crystal & symmetry & system & method & result \\
\hline
ordered RhZn$_{0.5}$Mg$_{0.5}$ & P4/mmm & - & PBEsol & direction-averaged ρλ 7.981 10⁻¹⁶ Ω m²; ρ$_{0λ}$ within the basal plane 7.267 10⁻¹⁶ Ω m²; ρλ along the c-axis 9.933 10⁻¹⁶ Ω m²; ν$_H$ 0.295; polycrystalline longitudinal elastic wave velocity v$_l$ 5.343 km/s; polycrystalline shear wave velocity 2.880 km/s \\
HfAu$_3$ & I4/mmm & - & PBEsol & direction-averaged ρλ 11.40 10⁻¹⁶ Ω m²; ρ$_{0λ}$ within the basal plane 9.919 10⁻¹⁶ Ω m²; ρλ along the c-axis 16.27 10⁻¹⁶ Ω m²; ν$_H$ 0.379; polycrystalline longitudinal elastic wave velocity v$_l$ 3.637 km/s; polycrystalline shear wave velocity 1.606 km/s \\
BaRh2In & R-3m & - & PBEsol & direction-averaged ρλ 15.71 10⁻¹⁶ Ω m²; ρ$_{0λ}$ within the basal plane 11.61 10⁻¹⁶ Ω m²; ρλ along the c-axis 53.71 10⁻¹⁶ Ω m²; ν$_H$ 0.322; polycrystalline longitudinal elastic wave velocity v$_l$ 3.730 km/s; polycrystalline shear wave velocity 1.913 km/s \\
GaWCN & P3m1 & - & PBEsol & direction-averaged ρλ 21.33 10⁻¹⁶ Ω m²; ρ$_{0λ}$ within the basal plane 20.39 10⁻¹⁶ Ω m²; ρλ along the c-axis 23.48 10⁻¹⁶ Ω m²; ν$_H$ 0.358; polycrystalline longitudinal elastic wave velocity v$_l$ 5.591 km/s; polycrystalline shear wave velocity 2.632 km/s \\
LaAgZn$_2$ & R3m & - & PBEsol & direction-averaged ρλ 13.52 10⁻¹⁶ Ω m²; ρ$_{0λ}$ within the basal plane 11.07 10⁻¹⁶ Ω m²; ρλ along the c-axis 24.30 10⁻¹⁶ Ω m²; ν$_H$ 0.364; polycrystalline longitudinal elastic wave velocity v$_l$ 3.571 km/s; polycrystalline shear wave velocity 1.653 km/s \\
BaSrZn2 & P4/mmm & - & PBEsol & direction-averaged ρλ 15.98 10⁻¹⁶ Ω m²; ρ$_{0λ}$ within the basal plane 14.29 10⁻¹⁶ Ω m²; ρλ along the c-axis 20.98 10⁻¹⁶ Ω m²; ν$_H$ 0.212; polycrystalline longitudinal elastic wave velocity v$_l$ 3.220 km/s; polycrystalline shear wave velocity 1.947 km/s \\
Pd3Al & I4/mmm & - & PBEsol & direction-averaged ρλ 10.70 10⁻¹⁶ Ω m²; ρ$_{0λ}$ within the basal plane 13.03 10⁻¹⁶ Ω m²; ρλ along the c-axis 7.881 10⁻¹⁶ Ω m²; ν$_H$ 0.386 \\
TaNiTi$_2$ & P4/mmm & - & PBEsol & direction-averaged ρλ 8.683 10⁻¹⁶ Ω m²; ρ$_{0λ}$ within the basal plane 7.136 10⁻¹⁶ Ω m²; ρλ along the c-axis 15.32 10⁻¹⁶ Ω m²; ν$_H$ 0.400; polycrystalline longitudinal elastic wave velocity v$_l$ 4.754 km/s; polycrystalline shear wave velocity 1.940 km/s \\
SrPdMg & P-6m2 & - & PBEsol & direction-averaged ρλ 16.48 10⁻¹⁶ Ω m²; ρ$_{0λ}$ within the basal plane 14.47 10⁻¹⁶ Ω m²; ρλ along the c-axis 22.81 10⁻¹⁶ Ω m²; ν$_H$ 0.355; polycrystalline longitudinal elastic wave velocity v$_l$ 3.529 km/s; polycrystalline shear wave velocity 1.673 km/s \\
BaLu$_3$ & P4/mmm & - & PBEsol & direction-averaged ρλ 12.52 10⁻¹⁶ Ω m²; ρ$_{0λ}$ within the basal plane 10.02 10⁻¹⁶ Ω m²; ρλ along the c-axis 25.00 10⁻¹⁶ Ω m²; ν$_H$ 0.250; polycrystalline longitudinal elastic wave velocity v$_l$ 2.522 km/s; polycrystalline shear wave velocity 1.456 km/s \\
AgPdCuSn & I$\bar{4}$m2 & - & PBEsol & direction-averaged ρλ 9.007 10⁻¹⁶ Ω m²; ρ$_{0λ}$ within the basal plane 9.158 10⁻¹⁶ Ω m²; ρλ along the c-axis 8.718 10⁻¹⁶ Ω m²; ν$_H$ 0.391; polycrystalline longitudinal elastic wave velocity v$_l$ 4.162 km/s; polycrystalline shear wave velocity 1.762 km/s \\
La$_2$AgC & R$\bar{3}$m & - & PBEsol & direction-averaged ρλ 19.94 10⁻¹⁶ Ω m²; ρ$_{0λ}$ within the basal plane 14.50 10⁻¹⁶ Ω m²; ρλ along the c-axis 79.79 10⁻¹⁶ Ω m²; ν$_H$ 0.329; polycrystalline longitudinal elastic wave velocity v$_l$ 3.480 km/s; polycrystalline shear wave velocity 1.756 km/s \\
RuPt$_2$Cd & P4/mmm & - & PBEsol & direction-averaged ρλ 9.337 10⁻¹⁶ Ω m²; ρ$_{0λ}$ within the basal plane 7.048 10⁻¹⁶ Ω m²; ρλ along the c-axis 26.67 10⁻¹⁶ Ω m²; ν$_H$ 0.328; polycrystalline longitudinal elastic wave velocity v$_l$ 4.559 km/s; polycrystalline shear wave velocity 2.308 km/s \\
cobalt monoboride & P6$_3$/mmc & at the lattice parameters of IrB & PBEsol & direction-averaged ρλ 17.13 10⁻¹⁶ Ω m²; ρ$_{0λ}$ within the basal plane 22.22 10⁻¹⁶ Ω m²; ρλ along the c-axis 11.76 10⁻¹⁶ Ω m² \\
LaHfRh2 & P4/mmm & - & PBEsol & direction-averaged ρλ 10.54 10⁻¹⁶ Ω m²; ρ$_{0λ}$ within the basal plane 10.57 10⁻¹⁶ Ω m²; ρλ along the c-axis 10.47 10⁻¹⁶ Ω m²; ν$_H$ 0.386; polycrystalline longitudinal elastic wave velocity v$_l$ 3.948 km/s; polycrystalline shear wave velocity 1.698 km/s \\
BaPtGa & P$\bar{6}$m2 & - & PBEsol & direction-averaged ρλ 15.15 10⁻¹⁶ Ω m²; ρ$_{0λ}$ within the basal plane 14.23 10⁻¹⁶ Ω m²; ρλ along the c-axis 17.38 10⁻¹⁶ Ω m²; ν$_H$ 0.409; polycrystalline longitudinal elastic wave velocity v$_l$ 2.986 km/s; polycrystalline shear wave velocity 1.169 km/s \\
ScAgAl & P$\bar{6}$m2 & - & PBEsol & direction-averaged ρλ 9.873 10⁻¹⁶ Ω m²; ρ$_{0λ}$ within the basal plane 14.18 10⁻¹⁶ Ω m²; ρλ along the c-axis 6.141 10⁻¹⁶ Ω m²; ν$_H$ 0.263; polycrystalline longitudinal elastic wave velocity v$_l$ 5.458 km/s; polycrystalline shear wave velocity 3.096 km/s \\
Zr$_2$InN & R3m & - & PBEsol & direction-averaged ρλ 18.03 10⁻¹⁶ Ω m²; ρ$_{0λ}$ within the basal plane 16.13 10⁻¹⁶ Ω m²; ρλ along the c-axis 23.57 10⁻¹⁶ Ω m²; ν$_H$ 0.251; polycrystalline longitudinal elastic wave velocity v$_l$ 5.816 km/s; polycrystalline shear wave velocity 3.352 km/s \\
Ba$_2$ZnCuP$_2$ & P$\bar{6}$m2 & - & r2SCAN & direction-averaged ρλ 30.19 10⁻¹⁶ Ω m²; ρ$_{0λ}$ within the basal plane 22.12 10⁻¹⁶ Ω m²; ρλ along the c-axis 111.7 10⁻¹⁶ Ω m² \\
HfRu$_2$Ga & P4/mmm & - & PBEsol & direction-averaged ρλ 10.58 10⁻¹⁶ Ω m²; ρ$_{0λ}$ within the basal plane 12.06 10⁻¹⁶ Ω m²; ρλ along the c-axis 8.495 10⁻¹⁶ Ω m²; ν$_H$ 0.314; polycrystalline longitudinal elastic wave velocity v$_l$ 5.219 km/s; polycrystalline shear wave velocity 2.716 km/s \\
YPt$_2$Al & R$\bar{3}$m & - & PBEsol & direction-averaged ρλ 10.47 10⁻¹⁶ Ω m²; ρ$_{0λ}$ within the basal plane 8.982 10⁻¹⁶ Ω m²; ν$_H$ 0.335; polycrystalline longitudinal elastic wave velocity v$_l$ 3.943 km/s; polycrystalline shear wave velocity 1.965 km/s; Debye temperature Θ$_D$ from the average sound velocity 247.8 K \\
HfRhPtZn & I$\bar{4}$m2 & - & PBEsol & direction-averaged ρλ 13.82 10⁻¹⁶ Ω m²; ρ$_{0λ}$ within the basal plane 42.41 10⁻¹⁶ Ω m²; ρλ along the c-axis 5.887 10⁻¹⁶ Ω m²; ν$_H$ 0.336; polycrystalline longitudinal elastic wave velocity v$_l$ 4.560 km/s; polycrystalline shear wave velocity 2.265 km/s \\
NiCuAl$_2$ & P3m1 & - & PBEsol & direction-averaged ρλ 9.605 10⁻¹⁶ Ω m²; ρ$_{0λ}$ within the basal plane 10.08 10⁻¹⁶ Ω m²; ρλ along the c-axis 8.777 10⁻¹⁶ Ω m²; ν$_H$ 0.332; polycrystalline longitudinal elastic wave velocity v$_l$ 5.784 km/s; polycrystalline shear wave velocity 2.902 km/s \\
MgPd2Ag & P4/mmm & - & PBEsol & direction-averaged ρλ 15.79 10⁻¹⁶ Ω m²; ρ$_{0λ}$ within the basal plane 15.00 10⁻¹⁶ Ω m²; ρλ along the c-axis 17.66 10⁻¹⁶ Ω m²; ν$_H$ 0.384 \\